DFT results

LDA predicts that rubidium lithium zinc fluoride (RbLiZnF₆) [P312] (-0.75% uniaxial strain along [0001]) (remark: without LO-TO splitting) has a highest zone-center phonon frequency of 505 cm-1. r2SCAN predicts that Cd₄S₃Se [I4/mmm] (-2% uniaxial strain along [100]) (remark: without LO-TO splitting) has a highest zone-center phonon frequency of 244 cm-1.